Rb2MnFeC6N6 (Fm-3m), on the lattice of Cs2MnFeC6N6 by mBEEF (remark: doubtful: a control may not isolate what it is meant to, or may not be quite as described) -> magnetic moment per atom 0.31 μ_B/atom
MgTaCo2 (Fm-3m), on the lattice of MgTaIr2 by r2SCAN -> magnetic moment per atom 0.26 μ_B/atom
Co4GeSi (P4/mmm) by LDA -> magnetic moment per atom 0.16 μ_B/atom
Cr2NiAu (P4/mmm), [110] axis strained uniaxially by +2.4% by rev-vdW-DF2 -> magnetic moment per atom 0.00 μ_B/atom